DFT results

Task: estimate the ωB97X-D3(BJ) result for gaseous NiI⁺ (triplet, cation of: nickel monoiodide) (remark: a ground state's spin is unsure).
Answer: interatomic distance d(Ni-I) 2.366 Å

Q: What does ωB97X-D3(BJ) give for gaseous NiI2 (name: nickel diiodide)?
A: The Ni–I distance (center to ligand) is 2.377 Å and the θ_I-Ni-I is 180 degrees.

Task: estimate the ωB97X-D3(BJ) result for gaseous NiI (name: nickel monoiodide).
Answer: interatomic distance d(Ni-I) 2.369 Å